Simulation summary

GGA-PBEsol run on perovskite potassium trifluoromagnesate (Pm-3m) (remark: doubtful) finished: orientationally averaged effective hole mass (harmonic average) = 2.460 m_0
rVV10 run on TlBr2I (C2/m) finished: orientationally averaged effective hole mass (harmonic average) = 1.161 m_0, Voigt–Reuss–Hill shear modulus = 5.41 GPa, E_Hill = 14.50 GPa, Voigt-Reuss-Hill Poisson ratio ν_VRH = 0.339, speed of sound (longitudinal, polycrystalline) = 1.988 km s⁻¹
r2SCAN+D3(BJ) run on Bi3SbS3Te3 (Pm) (remark: doubtful) finished: orientationally averaged effective hole mass (harmonic average) = 0.401 m_0
optB88-vdW run on ScInTe3 (Cmc21) finished: orientationally averaged effective hole mass (harmonic average) = 0.388 m_0